Compound	Space group	Case	Functional	Remark	Result
Cd4Zn2Se5Te	Cm	neutral Va_Zn center (next to 3 Se and 1 Te), 36-atom simulation cell, with respect to the elemental phases	r2SCAN meta-GGA	-	formation energy 3.4 eV
TaNb2W2Mo	Amm2	(010) surface, 4.5 Å film	r2SCAN+SOC	-	work function 4.6 eV
chalcopyrite AgInS2	I-42d	Cr_In center, site fraction 1/10	r2SCAN meta-GGA	-	substitution energy 0.8 eV
CaAu2In	P63/mmc	-	SevenNet-l3i5 (machine-learned potential)	-	lowest optical phonon at the zone centre (negative if imaginary) 39.53 cm⁻¹
Hf3Ru2Ni (110)	P4/mmm	4.5 Å thin film	optPBE-vdW	-	work function 4.1 eV
Sr2ZnNAs (010)	P21/m	6.0 Å thin film	MS-PBEl	doubtful: it includes the strain energy of another functional's geometry	surface energy 0.9 J/m2
NbMo (001)	Fd-3m	12.8 Å thin film	r2SCAN meta-GGA	-	mean distance to the nearest neighbour 2.718 Å; distance between the film's outermost nuclei 11.21 Å; shortest distance between two atoms 2.638 Å
La2VRh3As4	P-4m2	-	r2SCAN meta-GGA	-	lattice constant a 4.352 Å; lattice constant c 10.01 Å